HSE06 on r2SCAN geometries gives a Zn atom (bonded to 4 O; 3.32 Å from the defect) at an O vacancy holding one H (charge +1; as H on metal; the missing O was bonded to 2 Ga and 2 Zn; nearest metals Ga at 1.8 Å, Ga at 1.9 Å, Zn at 2.6 Å, Zn at 3.3 Å and Zn at 3.6 Å) in amorphous InGaZnO4 of low density (5.24 g/cm³) (remark: such values missed their lab check; a learned potential made the glass; the sign means little, as η is near 1) a quadrupole coupling C_Q of ⁶⁷Zn of 39.4 MHz.